Simulation summary

Within HSE06 hybrid DFT, a substitutional Te impurity next to a substitutional Sn impurity in silicon (Si) (charge +1, spin 1/2, about C3v symmetry, nucleus: Te with 3 Si at 2.62 to 2.63 Å and 1 Sn at 2.83 Å, part of the defect, 2.62 Å from the atom with the most spin) (remark: probably depends on the cell's size; the isotropic part lacks core polarization; in a test radical the isotropic part was over 25% off the all-electron value) is found to have a principal component of the ¹²⁵Te A tensor smallest in absolute value of -3180 MHz, a tellurium-125 hyperfine principal value, middle by magnitude of -3180 MHz and a ¹²⁵Te hyperfine coupling, principal component largest in absolute value of -3231 MHz.